First-principles data

With PBEsol, we obtain for trigonal Zn4S3O (P3m1, no. 156) (-1% biaxial strain in the (0001) plane) a unit cell dimension a of 3.624 Å, a c-axis length of 11.98 Å, a theoretical density of 4.556 g/cm³, an average distance from each atom to its closest neighbor of 2.175 Å, a shortest Zn–X distance (X in the first shell) of 1.954 Å and a distance from zinc to the furthest atom in its first coordination sphere of 2.306 Å.

With PBE, we obtain for tetragonal ordered Hf0.5Zr0.5C (P4/mmm, no. 123) a unit cell dimension a of 3.308 Å, a c-axis length of 4.679 Å, a theoretical density of 9.525 g/cm³ and an average distance from each atom to its closest neighbor of 2.339 Å.